Ga2Al3As4Sb (R3m), (11-20)-oriented surface, 4.1 Å film; DFT-PBE; surface energy γ: 0.47 J m⁻²
Au4Ag (C2/m), (001) surface, 12.3 Å film; PBE+D3 (remark: doubtful: it includes the strain energy of another functional's geometry); surface energy γ: 1.56 J m⁻²
HfOTe (P3m1), (11-20)-oriented surface, 5.3 Å film; DFT-r2SCAN (remark: doubtful: it includes the strain energy of another functional's geometry); surface energy γ: 0.52 J m⁻²
NbAl (P-6m2), (11-20)-oriented surface, 10.3 Å film; rSCAN (remark: doubtful: it includes the strain energy of another functional's geometry); surface energy γ: 1.86 J m⁻²
NiAs-type PtBi, (11-20)-oriented surface, 6.5 Å film; DFT-PBE (remark: doubtful: it includes the strain energy of another functional's geometry); surface energy γ: 0.79 J m⁻²
Ga3AlAs4 (R3m), (11-20)-oriented surface, 8.0 Å film; DFT-PBEsol; surface energy γ: 0.71 J m⁻²
ScCo2Si2 (I4/mmm), (100) surface, 5.6 Å film; DFT-PBE (remark: doubtful: it includes the strain energy of another functional's geometry); surface energy γ: 2.30 J m⁻²
AlBN2 (Cm), (010)-oriented surface, 6.8 Å film; DFT-PBE; surface energy γ: 1.40 J m⁻²
NaSnN (P63mc), (11-20)-oriented surface, 8.3 Å film; DFT-PBEsol; surface energy γ: 0.91 J m⁻²
ilmenite LiNbO3, (0001)-oriented surface, 4.7 Å film; DFT-PBEsol; surface energy γ: 0.29 J m⁻²
monoclinic KO3Cl, (010)-oriented surface, 8.4 Å film; PET-MAD-S 1.6 (machine-learned potential); surface energy γ: 0.24 J m⁻²
L12 Fe3Pt (Pm-3m), (111) surface, 8.5 Å film; MEAM (force field); surface energy γ: 2.32 J m⁻²
InGaSbBi (R3m), (11-20)-oriented surface, 6.8 Å film; PET-OMat-S (machine-learned potential); surface energy γ: 0.29 J m⁻²
LaLuO3 (P3m1), (11-20)-oriented surface, 3.8 Å film; PBE+D3 (remark: doubtful: it includes the strain energy of another functional's geometry); surface energy γ: 1.14 J m⁻²
MgZnO2 (P3m1), (11-20)-oriented surface, 9.9 Å film; WC (remark: doubtful: it includes the strain energy of another functional's geometry); surface energy γ: 1.37 J m⁻²
BaSr4O5 (Immm), (010)-oriented surface, 7.8 Å film; MACE-MPA-0+D3(BJ) (machine-learned potential); surface energy γ: 0.70 J m⁻²
TiRe (Cmmm), (010)-oriented surface, 9.1 Å film; PET-OMAD-S (machine-learned potential); surface energy γ: 2.58 J m⁻²
Ta2N (P-3m1), (10-10)-oriented surface, 13.4 Å film; DFT-PBE; surface energy γ: 3.00 J m⁻²
CsCl (Pm-3m), (110)-oriented surface, 8.4 Å film; PBE+D4; surface energy γ: 0.24 J m⁻²
In3P2As (Imm2), (010)-oriented surface, 12.8 Å film; PET-MAD-S 1.6+D3(BJ) (machine-learned potential); surface energy γ: 0.85 J m⁻²
Ti3O2 (R-3c), (10-11)-oriented surface, 4.2 Å film; DFT-PBE (remark: doubtful: it includes the strain energy of another functional's geometry); surface energy γ: 1.59 J m⁻²
ScV4N5 (P4/mmm), (101)-oriented surface, 11.3 Å film; DFT-PBE (remark: doubtful: the cells may differ in a second way, such as a distortion that only some of them made, so their differences needn't come from the stated change); surface energy γ: -0.02 J m⁻²
Lu2YN3 (Immm), (010)-oriented surface, 4.8 Å film; DFT-PBEsol (remark: doubtful: it includes the strain energy of another functional's geometry); surface energy γ: 1.34 J m⁻²
RbKCu2O4 (Amm2), (010)-oriented surface, 4.7 Å film; DFT-PBEsol; surface energy γ: 0.19 J m⁻²
VIr3 (I4/mmm), (100)-oriented surface, 9.5 Å film; optB88-vdW (remark: doubtful: it includes the strain energy of another functional's geometry); surface energy γ: 3.55 J m⁻²
CuS2 (Pnnm), (100)-oriented surface, 4.7 Å film; SevenNet-0 (machine-learned potential); surface energy γ: 0.28 J m⁻²
ScZrGa2Ge2 (Amm2), (010) surface, 3.9 Å film; DFT-PBEsol; surface energy γ: 1.37 J m⁻²
TaNbTe8 (P422), (100)-oriented surface, 13.0 Å film; DFT-PBEsol; surface energy γ: 0.17 J m⁻²
SiO2 (C2221), (110)-oriented surface, 13.0 Å film; MACE-MPA-0 (machine-learned potential); surface energy γ: 1.69 J m⁻² [observed: SiO2 (phase not stated): mean surface energy = 0.2577 J/m² (powder, filler surface in air, sum of dispersion and polar components, gravimetric wetting measurement)]
Al2NP (P3m1), (11-20)-oriented surface, 5.2 Å film; PET-OMat-S (machine-learned potential); surface energy γ: 0.68 J m⁻²
TiCo (Pm-3m), (110)-oriented surface, 6.2 Å film; DFT-PBEsol (remark: doubtful); surface energy γ: 2.00 J m⁻²
zinc-blende InSb, (110)-oriented surface, 7.0 Å film; revPBE (remark: doubtful: it includes the strain energy of another functional's geometry); surface energy γ: 0.31 J m⁻²